Crystal & Space group & System & Theory & Remark & Cell parameter a [Å] & b lattice parameter [Å] & c-axis length [Å] & Average nearest-neighbor distance at the 16-coordinate dopant site [Å] & Volume change per atom [%] \\
\hline
Ti2TaMoCo8 & No. 25 & vanadium atom occupying a Ti lattice site (next to 12 Co, 2 Ta and 2 Ti), 1 out of 4 & DFT-r2SCAN & doubtful & 4.724 & 4.732 & 6.685 & 2.797 & -0.631 \\